Ag3Pt (I4/mmm); HSE06; lowest q = 0 optical phonon frequency ν_opt (minus sign if imaginary): 107.5 cm⁻¹